First-principles data

PdCu3As2 in P-4m2, (001)-oriented surface, 5.9 Å thick film by DFT-LDA -> vacuum work function 5.09 eV
Ni2Cu in I4/mmm, (100)-oriented surface, 3.7 Å thick film by GGA-PBEsol -> magnetic moment 0.46 μB/atom
β-Ge3N4 in P63/m, Sb substituting for Ge, 1 in 12 by PET-OMat-S (machine-learned potential) -> ΔE_sub 2.84 eV
SnGeSc2In2Se8 in C222 by GGA-PBE (remark: doubtful: it includes the strain energy of another functional's geometry) -> E_form -0.75 eV/atom
RuRhAl in I4mm, neutral vacancy on the ruthenium sublattice (V_Ru), 27-atom simulation cell, with respect to the elemental phases by PET-MAD-S 1.6 (machine-learned potential) -> defect formation energy 0.86 eV
costibite (cobalt antimony sulfide) by r²SCAN -> DOS near E_F (about ±0.4 eV) 0.146 states/eV per atom
Ga3Al2AsSb4 in Imm2, (100)-oriented surface, 6.4 Å thick film by r²SCAN -> ionisation energy 4.93 eV
SnPtS2Se2 in C2/m, two-dimensional structure, 2 layers thick by GGA-PBE -> electron affinity (EA) 4.84 eV